Calculated properties

Formula  Symmetry  Case  Theory  Lattice constant a [Å]  Lattice constant b [Å]  Lattice constant c [Å]  Density [g/cm³]  Mean distance to the nearest neighbour [Å]
MgAgAlSe3 (magnesium silver aluminum selenide)  Cm  Cm ordered phase, 71% dissimilar pairs  HSE06  4.062  6.031  7.183  4.327  2.451